Within r2SCAN meta-GGA, an O atom (bonded to 2 Ga and 1 Zn; 3.98 Å from the defect) at an O vacancy (charge 0; the missing O was bonded to 3 Ga; nearest metals Ga at 1.5 Å, Ga at 1.6 Å, Ga at 2.2 Å, Ga at 3.1 Å and Zn at 3.5 Å) in amorphous Ga-Zn-O with Ga:Zn = 5:1 (remark: not checked against measurements; a learned potential made the glass; with the core hole its sign may differ) is found to have an O 1s binding energy shift without final-state effects, relative to the O average in the defect-free film of 0.25 eV and a defect-induced initial-state shift in the O 1s binding energy of the same atom of 0.00 eV.
Within r2SCAN meta-GGA, an O atom (bonded to 1 In, 1 Ga and 2 Zn; 3.44 Å from the defect) at interstitial H (charge -1; as a hydroxyl; nearest metals Zn at 2.3 Å, Zn at 2.3 Å, Zn at 2.5 Å, Zn at 2.6 Å and Zn at 2.8 Å) in a-In–Ga–Zn–O with cation ratio In:Ga:Zn = 2:1:3 (remark: not checked against measurements; a learned potential made the glass; metals trap two of the electrons, and in HSE06 such forms are almost never as stable as charge +1; includes a lasting rearrangement of the glass; without the cell's charged background, about 0.2 eV higher per unit of positive charge; with the core hole its sign may differ) is found to have an O 1s binding energy shift without final-state effects, relative to the O average in the defect-free film of -0.01 eV and a defect-induced initial-state shift in the O 1s binding energy of the same atom of -0.15 eV.
Within r2SCAN meta-GGA, an O vacancy holding one H (charge -1; with two electrons trapped on metals) in amorphous Ga-Zn-O with Ga:Zn = 1:1 (remark: not checked against measurements; a learned potential made the glass; without the cell's charged background, about 0.2 eV higher per unit of positive charge; with the core hole its sign may differ; some sites may ionize in a larger cell; some sites aren't minima in HSE06; some sites include a lasting rearrangement of the glass) is found to have an initial-state O 1s BE shift (avg. over O within 4 Å of the defect vs. same atoms without it, avg. of 27 sites) of -0.11 eV, an initial-state ΔEB(O 1s) (mean for the defect's O neighbors within 4 Å, referenced to the same atoms in the defect-free cell, lowest of 27 sites) of -0.25 eV and an initial-state O 1s core-level shift (CLS) in binding energy, averaged over O within a 4 Å radius of the defect versus the same atoms in the pristine host, highest among 27 defect sites of 0.17 eV.
An O atom (bonded to 2 Ga and 2 Zn; 2.84 Å from the defect) at an O vacancy holding one H (charge +1; as H on metal; the missing O was bonded to 1 In and 2 Ga; nearest metals Ga at 1.9 Å, In at 2.1 Å, Ga at 2.4 Å, Zn at 2.8 Å and In at 3.6 Å) in a-In–Ga–Zn–O with cation ratio In:Ga:Zn = 1:2:1 was studied in r2SCAN meta-GGA (remark: not checked against measurements; a learned potential made the glass; without the cell's charged background, about 0.2 eV higher per unit of positive charge; with the core hole its sign may differ), where its O 1s binding energy shift without final-state effects, relative to the O average in the defect-free film equals 0.09 eV and its defect-induced initial-state shift in the O 1s binding energy of the same atom equals 0.14 eV.
Within r2SCAN meta-GGA, an O atom (bonded to 3 In and 1 Zn; 3.20 Å from the defect) at interstitial H (charge -1; as H on metal; nearest metals Zn at 1.7 Å, In at 1.9 Å, In at 3.1 Å, Zn at 3.2 Å and In at 3.2 Å) in a-In–Ga–Zn–O with cation ratio In:Ga:Zn = 4:1:1 (remark: not checked against measurements; a learned potential made the glass; usually not the lowest form at this charge; without the cell's charged background, about 0.2 eV higher per unit of positive charge; with the core hole its sign may differ) is found to have an O 1s binding energy shift without final-state effects, relative to the O average in the defect-free film of -0.65 eV and a defect-induced initial-state shift in the O 1s binding energy of the same atom of -0.03 eV.
Within r2SCAN meta-GGA, an O atom (bonded to 2 Ga; 2.91 Å from the defect) at an O vacancy with two H 3.4 and 5.8 Å away (charge +2; as one H on metal and a hydroxyl; the missing O was bonded to 2 Ga and 1 Zn; the metals nearest to the vacant site are Ga at 1.7 Å, Ga at 2.0 Å, Zn at 2.2 Å, Ga at 3.3 Å and Zn at 3.4 Å) in amorphous Ga-Zn-O with Ga:Zn = 2:1 (remark: not checked against measurements; a learned potential made the glass; includes a lasting rearrangement of the glass; without the cell's charged background, about 0.2 eV higher per unit of positive charge; with the core hole its sign may differ) is found to have an O 1s binding energy shift without final-state effects, relative to the O average in the defect-free film of -0.44 eV and a defect-induced initial-state shift in the O 1s binding energy of the same atom of -0.45 eV.
An O atom (bonded to 4 Zn; 3.70 Å from the defect) at interstitial H (charge +1; as a hydroxyl; nearest metals Zn at 2.3 Å, Zn at 2.4 Å, Zn at 2.4 Å, Ga at 2.6 Å and Zn at 3.1 Å) in amorphous Ga-Zn-O with Ga:Zn = 1:5 was studied in r2SCAN meta-GGA (remark: not checked against measurements; a learned potential made the glass; includes a lasting rearrangement of the glass; without the cell's charged background, about 0.2 eV higher per unit of positive charge; with the core hole its sign may differ), where its O 1s binding energy shift without final-state effects, relative to the O average in the defect-free film equals -0.20 eV and its defect-induced initial-state shift in the O 1s binding energy of the same atom equals 0.15 eV.
Within r2SCAN meta-GGA, an O atom (bonded to 1 In, 1 Ga and 2 Zn; 2.58 Å from the defect) at interstitial H (charge -1; as H on metal; nearest metals Ga at 1.7 Å, Zn at 1.9 Å, Zn at 2.6 Å, Ga at 3.1 Å and Ga at 3.3 Å) in a-In–Ga–Zn–O with cation ratio In:Ga:Zn = 1:4:1 (remark: not checked against measurements; a learned potential made the glass; usually not the lowest form at this charge; without the cell's charged background, about 0.2 eV higher per unit of positive charge; with the core hole its sign may differ) is found to have an O 1s binding energy shift without final-state effects, relative to the O average in the defect-free film of -0.21 eV and a defect-induced initial-state shift in the O 1s binding energy of the same atom of -0.04 eV.